Simulation summary

germanium(311) surface (7.0 Å film, hydrogen-capped) was studied in PET-OMat-S (machine-learned potential), where its γ (relative to bulk and molecular H₂) equals 0.386 J/m2.